First-principles data

Formula	Case	Theory	Remark	Result
gaseous HfF(NH3)	name: amminefluorohafnium	CCSD(T)//ωB97X-D3(BJ)	not checked against measurements	ionization energy without geometry relaxation 5.98 eV; AIE 5.98 eV; vertical electron affinity 0.13 eV
gaseous TeO2Cl2	name: dichlorodioxotellurium	CCSD(T)//ωB97X-D3(BJ)	not checked against measurements	ionization energy without geometry relaxation 11.83 eV; AIE 11.20 eV; vertical electron affinity 2.04 eV; negative-ion vertical detachment energy 5.42 eV
gaseous SiBr	name: bromosilylidyne radical	CCSD(T)//ωB97X-D3(BJ)	not checked against measurements	ionization energy without geometry relaxation 7.38 eV; vertical electron affinity 1.16 eV; AEA 1.35 eV; negative-ion vertical detachment energy 1.50 eV
gaseous OsF2	name: osmium difluoride	r2SCAN-D4//ωB97X-D3(BJ)	not checked against measurements	ionization energy without geometry relaxation 9.90 eV; AIE 9.76 eV; vertical electron affinity 2.35 eV; AEA 2.37 eV; negative-ion vertical detachment energy 2.46 eV
gaseous MgCp(SH)	name: (cyclopentadienyl)(sulfanyl)magnesium	B2GP-PLYP-D3(BJ)//ωB97X-D3(BJ)	not checked against measurements	ionization energy without geometry relaxation 8.82 eV; AIE 8.67 eV; AEA 0.25 eV; negative-ion vertical detachment energy 0.94 eV
gaseous B(NCO)3	name: tris(isocyanato)borane	ωB97M-V//ωB97X-D3(BJ)	not checked against measurements	ionization energy without geometry relaxation 11.48 eV; AIE 10.92 eV; AEA 0.50 eV; negative-ion vertical detachment energy 1.34 eV
gaseous SbEt3	name: triethylantimony	r2SCAN-D4//ωB97X-D3(BJ)	not checked against measurements	ionization energy without geometry relaxation 7.87 eV; AIE 7.44 eV
gaseous SiCl2(NH2)	name: amidodichlorosilicon	r2SCAN-D4//ωB97X-D3(BJ)	not checked against measurements	ionization energy without geometry relaxation 8.28 eV; AIE 7.11 eV; vertical electron affinity 0.92 eV; AEA 2.00 eV; negative-ion vertical detachment energy 3.00 eV
gaseous GeMe3(OiPr)	name: isopropoxytrimethylgermane	PBE0-D3(BJ)//ωB97X-D3(BJ)	not checked against measurements	ionization energy without geometry relaxation 8.84 eV; AIE 8.47 eV
gaseous Zn(OSiH3)	name: (siloxo)zinc	ωB97M-V//ωB97X-D3(BJ)	not checked against measurements	ionization energy without geometry relaxation 8.97 eV; vertical electron affinity 1.85 eV; AEA 2.12 eV; negative-ion vertical detachment energy 2.52 eV
gaseous VH3	name: vanadium trihydride	CCSD(T)//ωB97X-D3(BJ)	not checked against measurements	ionization energy without geometry relaxation 9.47 eV; IP_ad (cation rearranges during geometry optimization) 6.92 eV; vertical electron affinity 1.12 eV; AEA 1.48 eV; negative-ion vertical detachment energy 1.75 eV
gaseous LuMe2	name: dimethyllutetium	r2SCAN-D4//ωB97X-D3(BJ)	not checked against measurements	ionization energy without geometry relaxation 6.09 eV; AIE 5.96 eV; vertical electron affinity 0.76 eV; AEA 0.80 eV; negative-ion vertical detachment energy 0.81 eV
gaseous FeCp(SiH3)(CO)	name: carbonyl(cyclopentadienyl)(silyl)iron	B2GP-PLYP-D3(BJ)//ωB97X-D3(BJ)	not checked against measurements; spin-contaminated; an electronic state is unsure	ionization energy without geometry relaxation 8.26 eV
gaseous SbH2(tBu)	name: (tert-butyl)dihydridoantimony	B2GP-PLYP-D3(BJ)//ωB97X-D3(BJ)	not checked against measurements	ionization energy without geometry relaxation 8.64 eV; AIE 8.15 eV
gaseous c-C4HF7	name: heptafluorocyclobutane	ωB97M-V//ωB97X-D3(BJ)	probably too low, as the hole spreads too widely	ionization energy without geometry relaxation 11.96 eV
gaseous FeCl(CO)2	name: dicarbonylchloroiron	r2SCAN-D4//ωB97X-D3(BJ)	not checked against measurements; a ground state's spin is unsure	ionization energy without geometry relaxation 8.50 eV; AIE 8.26 eV; vertical electron affinity 1.94 eV; AEA 2.53 eV
gaseous MoF5	name: molybdenum pentafluoride	B2GP-PLYP-D3(BJ)//ωB97X-D3(BJ)	not checked against measurements	ionization energy without geometry relaxation 10.19 eV; AIE 9.97 eV; vertical electron affinity 2.58 eV; AEA 3.25 eV; negative-ion vertical detachment energy 3.77 eV
gaseous HfF2(NMe2)2	name: bis(dimethylamido)difluorohafnium	r2SCAN-D4//ωB97X-D3(BJ)	not checked against measurements	ionization energy without geometry relaxation 7.96 eV; AIE 7.35 eV
gaseous MoO2HCl	name: chlorohydridodioxomolybdenum	ωB97M-V//ωB97X-D3(BJ)	not checked against measurements	ionization energy without geometry relaxation 12.04 eV; IP_ad (cation rearranges during geometry optimization) 8.74 eV; vertical electron affinity 2.01 eV; AEA 2.59 eV; negative-ion vertical detachment energy 3.04 eV
gaseous MoOCl(OMe)	name: chloro(methoxo)oxomolybdenum	r2SCAN-D4//ωB97X-D3(BJ)	not checked against measurements	ionization energy without geometry relaxation 8.29 eV; AIE 7.96 eV; vertical electron affinity 1.19 eV; AEA 1.35 eV; negative-ion vertical detachment energy 1.48 eV
gaseous ZrCl4(PMe3)	name: tetrachloro(trimethylphosphine)zirconium	PBE0-D3(BJ)//ωB97X-D3(BJ)	not checked against measurements	ionization energy without geometry relaxation 9.15 eV; AIE 8.28 eV; vertical electron affinity 0.86 eV; AEA 1.28 eV; negative-ion vertical detachment energy 1.66 eV
gaseous Si(NMe2)(OH)	name: (dimethylamido)(hydroxo)silicon	B2GP-PLYP-D3(BJ)//ωB97X-D3(BJ)	not checked against measurements	ionization energy without geometry relaxation 8.64 eV; AIE 8.14 eV
gaseous HfCp2Br2	name: dibromobis(cyclopentadienyl)hafnium	B2GP-PLYP-D3(BJ)//ωB97X-D3(BJ)	not checked against measurements	ionization energy without geometry relaxation 8.39 eV; AIE 8.23 eV; vertical electron affinity 0.30 eV; AEA 0.72 eV; negative-ion vertical detachment energy 0.98 eV
gaseous RuFCl3	name: trichlorofluororuthenium	ωB97M-V//ωB97X-D3(BJ)	not checked against measurements; a ground state's spin is unsure	ionization energy without geometry relaxation 10.19 eV; AIE 10.09 eV; vertical electron affinity 3.00 eV; AEA 4.41 eV
gaseous AuBr3	name: gold tribromide	CCSD(T)//ωB97X-D3(BJ)	not checked against measurements	ionization energy without geometry relaxation 9.96 eV; IP_ad (cation rearranges during geometry optimization) 9.11 eV; vertical electron affinity 4.05 eV; AEA 4.38 eV; negative-ion vertical detachment energy 4.58 eV
gaseous Ca(allyl)2	name: bis(allyl)calcium	B2GP-PLYP-D3(BJ)//ωB97X-D3(BJ)	not checked against measurements	ionization energy without geometry relaxation 7.30 eV; AIE 6.78 eV; AEA 0.31 eV; negative-ion vertical detachment energy 0.60 eV
gaseous Hf(NMe2)(OH)2	name: (dimethylamido)dihydroxohafnium	ωB97M-V//ωB97X-D3(BJ)	not checked against measurements	ionization energy without geometry relaxation 6.12 eV; AIE 5.93 eV; vertical electron affinity 0.19 eV; AEA 0.34 eV; negative-ion vertical detachment energy 0.81 eV
gaseous P(vinyl)	name: vinylphosphorus	ωB97M-V//ωB97X-D3(BJ)	not checked against measurements	ionization energy without geometry relaxation 9.39 eV; IP_ad (cation rearranges during geometry optimization) 8.72 eV; adiabatic EA with rearrangement of the anion 0.68 eV; E(neutral) − E(anion) at the rearranged anion geometry 1.10 eV
gaseous Al(NH3)	name: amminealuminium	B2GP-PLYP-D3(BJ)//ωB97X-D3(BJ)	not checked against measurements; a structure keeps a stray imaginary mode	ionization energy without geometry relaxation 4.85 eV; AIE 4.88 eV; adiabatic electron affinity for forming the anion as weakly bound fragments 0.01 eV
gaseous TaFCl4	name: tetrachlorofluorotantalum	B2GP-PLYP-D3(BJ)//ωB97X-D3(BJ)	not checked against measurements	ionization energy without geometry relaxation 11.47 eV; AIE 10.46 eV; vertical electron affinity 1.75 eV; AEA 2.39 eV; negative-ion vertical detachment energy 2.71 eV
gaseous AlH(CF3)	name: hydrido(trifluoromethyl)aluminium	B2GP-PLYP-D3(BJ)//ωB97X-D3(BJ)	not checked against measurements	ionization energy without geometry relaxation 8.60 eV; IP_ad (cation rearranges during geometry optimization) 6.08 eV; vertical electron affinity 1.31 eV; AEA 1.75 eV; negative-ion vertical detachment energy 2.14 eV
gaseous RuO2	name: ruthenium dioxide	CCSD(T)//ωB97X-D3(BJ)	-	ionization energy without geometry relaxation 9.96 eV